Computed values

At the ωB97X-D3(BJ) level, gaseous ZrI⁻ (triplet, anion of: zirconium monoiodide) shows a Zr-I distance of 2.793 Å.